formula, space group, system, theory, remark, result
hexagonal Lu3CuGeS7, P63, -, DFT-HSE06, -, calculated band gap 2.6 eV
monoclinic CuH2S4, C2/m, (20-3) facet, r2SCAN+rVV10, perhaps lowered by a distortion, surface energy 0.2 J/m²
triclinic BiRuO5, P1, (001) facet, "HSE06, as a correction to r2SCAN+rVV10", -, ionisation energy by HSE06 7.89 eV; electron affinity by HSE06 at the most stable face 6.76 eV
layered LiCrO2, -, -, r2SCAN+U, -, density 4.33 g/cm³; energy above competing phases -139 meV/atom
orthorhombic NaPaO3, Pnma, -, DFT-r2SCAN, -, bulk modulus 88 GPa
orthorhombic CaTbScO4, P212121, O-site vacancy, "r2SCAN, against HSE06's band edges", 4f levels left out, "O vacancy's donor level below the conduction-band bottom 1.82 eV; defect's deepest level, from the nearer band edge 2.91 eV"
Ge2Te5, R-3m, -, r2SCAN+rVV10, -, volume 28 Å³ per atom
monoclinic MnAl7Nb7WO32, Pm, -, r2SCAN0, -, density 4.69 g/cm³; energy above competing phases 23 meV/atom
monoclinic TiAs2O7, P21/c, -, DFT-r2SCAN, -, bulk modulus 31 GPa
rhombohedral CoAl3O6, R-3, -, DFT-r2SCAN, -, net magnetic moment 0.0 μB per atom
Mg2Mo3O8, P63mc, neutral O vacancy, DFT-r2SCAN, -, change of the net moment by a vacancy 0.00 μB
cubic Ba4Fe6O12Se, I-43m, -, r2SCAN+U+rVV10, -, formation energy -2.1 eV per atom
orthorhombic Ta2Si3As, Pmma, -, DFT-r2SCAN, -, formation energy -0.5 eV per atom
orthorhombic ZrSn2Te4, Pbam, -, r2SCAN+rVV10, -, density 5.84 g/cm³; energy above competing phases 56 meV/atom; cohesive energy 3.83 eV/atom
Al38VN39, P31m, -, DFT-HSE06, -, calculated band gap 2.4 eV
orthorhombic Al7Ta16NbO48, Cmmm, -, DFT-r2SCAN, -, volume 11 Å³ per atom
rhombohedral GdCd7Zn8AsTe7Se8, R3m, -, r2SCAN+rVV10, -, formation energy -0.7 eV per atom
tetragonal Sr4AcAsSe4, P4/nmm, -, r2SCAN+rVV10, -, bulk modulus 50 GPa
LaNbMoAl4, I-4m2, -, DFT-r2SCAN, -, bulk modulus 120 GPa
orthorhombic NaNd3Al2O8, Amm2, -, DFT-r2SCAN, 4f moments left out, net magnetic moment 0.0 μB per atom
orthorhombic BiSc2GaAl4O12, Pmmn, no spin, DFT-r2SCAN, -, volume 10 Å³ per atom
rhombohedral Cu31O16, R-3m, "(0001) facet, slab: large", DFT-r2SCAN, -, adsorption energy of H2O by r2SCAN -1.09 eV; adsorption energy of NH3 by r2SCAN -1.70 eV; adsorption energy of H2O less that of NH3 by r2SCAN 0.61 eV
La2Pt5Bi3, Ibam, -, DFT-r2SCAN, -, formation energy -0.7 eV per atom
orthorhombic ZnInAsSe, Pmn21, -, "the study of doping limits (r2SCAN, against HSE06's band edges)", -, p-type doping limit above the valence-band top -0.07 eV; n-type doping limit below the conduction-band bottom -0.26 eV